Calculated properties

According to hybrid DFT (HSE06), selenium substituting for arsenic next to a gallium vacancy defect in zinc-blende GaAs [#216] (charge 0, spin 1, about Cs symmetry, nucleus: As with 3 Ga at 2.44 to 2.46 Å, with the most spin, mean of 2 alike) (remark: the ground state is unsure; the isotropic part lacks core polarization; in a test radical the isotropic part was over 25% off the all-electron value) has a principal HFCC A(⁷⁵As), smallest in magnitude of 108 MHz, a ⁷⁵As A-tensor principal value (second largest in magnitude) of 112 MHz and a ⁷⁵As A-tensor principal value A3 (ordered by increasing magnitude) of 339 MHz.